Calculated properties

crystal; system; theory; remark; log10 of the backward rate constant in s⁻¹ (300 °C, per site at unit coverages)
reaction Si3H8* → SiH3SiHSiH3* + H* on Si-terminated tetragonal MoSi2(112) precovered with 3.6 (Cp) per nm²; 1.65 nm² cell; harmonic transition-state theory on RPBE//rev-vdW-DF2; "the layer rearranges into a higher form than its reference, and a lower one may exist; the barrier may be too high, as the path starts above the reactants' lowest state; the search may have missed a lower arrangement of the layer"; 4.0